First-principles data

- amorphous InGaZnO4 (cooled at 270 K/ps), O atom (neighbours Ga at 1.84 Å (which has 4 O), Zn at 1.94 Å (4 O), Zn at 1.97 Å (4 O), In at 2.52 Å (6 O)), defect-free, quenched sample 5, 1 eV broadening, energy scale calibrated to ZnO's measured peak: r²SCAN with a full core hole (remark: such values missed their lab check; a learned potential made the glass) onset of the O K-edge absorption (where the cross-section reaches 0.25 Mb) 532.55 eV, centroid of the O K-edge absorption (over 528 to 548 eV) 538.37 eV, peak energy of the O K-edge absorption (1st of 2 peaks) 535.0 eV, peak energy of the O K-edge absorption (2nd of 2 peaks) 545.2 eV